We ran PBEsol+SOC on F4MoN2 (space group P-1, triclinic) (under an applied pressure of 4 GPa) and found that its largest spin moment on one atom is 1.707 μB and its largest orbital moment on one atom, in size is 0.153 μB.